DFT results

Formula; Space group; Functional; Remark; Mixing enthalpy with respect to I4/mmm Bi₂O₂Te and I4/mmm Bi₂S₂Te [meV per atom]
Bi₄SO₃Te₂; C222, orthorhombic; GGA-PBEsol; doubtful: the cell and its end members may not have kept one structure; 86.98
Bi₄S₃OTe₂; C222, orthorhombic; GGA-PBEsol; doubtful: the cell and its end members may not have kept one structure; 69.32